{"formula": "clean Mo(110) surface", "case": "surface Mo atom (bonded to 10 Mo, and to N of the adsorbate; 0.1 Å above the adsorbate-free surface's top heavy atom; one of 2 alike) beside intact adsorbed NH2, coverage 0.89 per nm²", "xc": "PBEsol ΔSCF on r2SCAN+rVV10 geometries", "Mo 3d5/2 core-electron binding energy (CEBE) from EF on a scale anchored to one measured line [eV]": 227.80, "ΔEB(Mo 3d5/2) relative to the substrate line [eV]": -0.10}